Calculations on carbon-site nitrogen complexed with a silicon monovacancy (NC–VSi) in 4H-SiC (4H polytype, charge 0, spin 3/2, on the hexagonal site of C and the quasi-cubic site of Si, about Cs symmetry, nucleus: C with 4 Si at 1.88 to 1.90 Å, 2.92 Å from the atom with the most spin, mean of 3 alike) with HSE06 (remark: a state with opposed spins is lower; not HSE06's ground state) yield a ¹³C hyperfine tensor eigenvalue with the smallest absolute value of 5.36 MHz, an A(¹³C) principal value (second largest in magnitude) of 5.45 MHz, a largest-magnitude principal value of the ¹³C hyperfine tensor of 10.3 MHz and a core polarisation term of the ¹³C isotropic HFCC of -1.56 MHz.

Calculations on CH2CH2I(ads) on Ir(111) with rev-vdW-DF2 yield a minimum bond length from adsorbed-species carbon to surface iridium of 2.13 Å, a minimum bond length from adsorbed-species iodine to surface iridium of 2.65 Å, a longest C-H bond length in the adsorbate of 1.11 Å, an adsorbate C–C bond length of 1.50 Å and a d(C–I) in the adsorbate of 2.21 Å.

Calculations on the reaction Ni(EtCp)2(g) + 3 Al(N(CH3)2)3(g) → NiAl3(s) + 2 cyclo[C(CHCH3)CHCHCHCH](g) + 9 CH3NCH2(g) + 11/2 H2(g) with optB88-vdW//rev-vdW-DF2 (remark: this method missed its lab check, putting depositions too far uphill) yield a reaction energy (electronic) of 13.20 eV, a Gibbs free energy of reaction at 200 °C and 1 bar partial pressure of each gas of 2.40 eV, a Gibbs free energy of reaction at 300 °C and 1 bar partial pressure of each gas of 0.54 eV and a Gibbs free energy of reaction at 400 °C and 1 bar partial pressure of each gas of -1.33 eV.

Calculations on adsorbed W(CO)6 on a hydroxylated monoclinic HfO2(-111) slab with 2.3 terminal OH, 2.3 bridging OH and 2.3 H2O per square nanometre (undissociated, 0.76 molecules/nm²) with HSE06-D3//r2SCAN+rVV10 (remark: not checked against measurements) yield an adsorption energy (negative if bound) of -0.79 eV.

Calculations on the vapor-phase elimination of atomic Cl from ScCl2Br to give ScClBr with B2GP-PLYP-D3(BJ)//ωB97X-D3(BJ) (remark: not checked against measurements) yield a dissociation energy at 0 K of 5.27 eV.

Calculations on the gas-phase dissociative electron attachment e⁻ + PMe2(OtBu) → PMe(OtBu) + CH3⁻ with PBE0-D3(BJ)//ωB97X-D3(BJ) (remark: not checked against measurements) yield a 0 K thermochemical threshold energy of 3.02 eV.

With r²SCAN, we obtain for W impurity at the (10-13) symmetric tilt boundary with [1-210] tilt axis in hexagonal close-packed Ru (solute swapped for a Ru atom 3.6 Å from the plane of the boundary, one per 0.67 nm² of boundary area) (remark: this method missed its lab check) a ΔE_seg (bulk Ru substitutional reference, negative = exothermic segregation) of -0.04 eV.

With r²SCAN, we obtain for polar orthorhombic (Pca21) HfO2 with Ti on 9.38% of the cation sites (stress-free, one quasi-random Hf29Ti3O64 cell) (remark: not checked against measurements) a bulk modulus K (VRH) of 168 GPa and an isotropic aggregate shear modulus, (GV + GR)/2 of 105 GPa.

Calculations on the isolated neutral Ru–Xe diatomic system (lowest-energy electronic solution found, head-on encounter, energy as ECM) with scalar-relativistic LDA (remark: not checked against measurements) yield a classical turning point at 1000 eV of 0.715 Å and a classical turning point at 3000 eV of 0.516 Å.

Calculations on the isolated neutral V–Ge diatomic system (pair energy minus the sum of the isolated-atom energies, lowest state found) with scalar-relativistic Hartree-Fock (remark: not checked against measurements) yield a pair interaction energy at an interatomic distance of 1.2 Å of 45.11 eV, a pair interaction energy at an interatomic distance of 1.3 Å of 30.08 eV, a pair interaction energy at an interatomic distance of 1.4 Å of 19.91 eV, a pair interaction energy at an interatomic distance of 1.5 Å of 13.28 eV, a pair interaction energy at an interatomic distance of 1.6 Å of 8.895 eV and a pair interaction energy at an interatomic distance of 1.8 Å of 3.932 eV.

With DD-r2SCAN, we obtain for oxygen-site selenium (SeO) in corundum (Al2O3) (total spin moment of 1 μB in the +3 charge state and 0 μB in the +2 charge state, with a metastable structure in the +3 charge state) (remark: one charge is never the lowest (negative U); such barriers missed their lab check, and real ones can be far lower) a classical activation energy for hole capture at charge +2, from the CC diagram of 0.13 eV and an activation barrier for capture of a hole at charge +2, Marcus model of 0.05 eV.

With PBEsol on HSE06 geometries, we obtain for the titanium interstitial (Ti_{i}) in wurtzite GaN (space group P6_3mc) (charge +3, spin 1/2, about Cs symmetry, nucleus: Ti with 6 N at 1.83 to 2.68 Å and 5 Ga at 2.46 to 2.58 Å, part of the defect and with the most spin) a ∫(ρ↑ − ρ↓) dV over the atom's Voronoi cell of 0.752 electrons.

With HSE06, we obtain for an O vacancy with added 2 H near the interface of amorphous HfO2 on amorphous In2O3 (5.4 Å into the amorphous HfO2 from interface 1) (remark: one site in one model; a nearby site is lower; a lower state of another sort isn't counted; a lower structure may be missing; the passivant doesn't stay bonded at the defect; not checked against measurements) a binding energy (positive if bound) relative to 2 separate atoms of interstitial H 5.4 Å into the amorphous HfO2, Fermi level at the VBM of amorphous In2O3 of -0.02 eV, a binding energy relative to 2 separated H interstitials 5.4 Å deep in amorphous HfO2 (positive for binding), with the Fermi level at the a-In2O3 midgap of -0.02 eV and a BE (positive if bound) vs. 2 separate interstitial H 5.4 Å into a-HfO2, EF set at the a-In2O3 CBM of -0.02 eV.

Calculations on P_{i} diffusion in Rh (space group Fm-3m) (in 1 bar PH3 + 1 bar H2, dilute limit assumed, compound phases excluded) with r2SCAN+rVV10 + harmonic transition-state theory on rescaled r2SCAN geometries and vibrations (remark: not checked against measurements; the small cell strains the saddle, raising its energy) yield a log₁₀ of the permeability Φ (atoms m⁻¹ s⁻¹) at 100 °C of -14.8, a log₁₀ of the permeability Φ (atoms m⁻¹ s⁻¹) at 400 °C of 2.1 and a log₁₀ of the permeability Φ (atoms m⁻¹ s⁻¹) at 800 °C of 10.0.

Calculations on the reaction O-H* + MoCl5 → O-MoCl4* + HCl at a full inhibitor layer of acetic acid (bound by AcOH + OH* → C2H3O2* + H2O; 4.5 per nm²), less one molecule per cell, on hydroxylated m-ZrO2(-111) slab carrying 4.5 bridging OH per nm² (1.33 nm² surface unit cell, gas-phase pressure of 10 Pa) with transition-state theory on rev-vdW-DF2//r2SCAN+rVV10 (remark: not checked against measurements; an unconfirmed saddle; with estimated vibrations) yield an Arrhenius activation energy Ea with the adsorbed state as initial state, T = 400 °C of 0.74 eV, a base-10 logarithm of the unimolecular rate constant from the adsorbed state in s⁻¹ at 400 °C of 8.1, a log10 of the rate constant of the reverse reaction in s⁻¹ at 400 °C of 5.8 and a lg of the reactive collision probability at the surface at 400 °C of -4.4.

Calculations on an inhibitor layer of methanesulfonic acid (bound by MeSO3H → CH3SO3* + ½ H2) on clean (100) surface of TiN (1.78 nm² supercell, coverage of 0.6 molecules/nm²) with r2SCAN+rVV10 yield an E_vac − EF of 2.84 eV.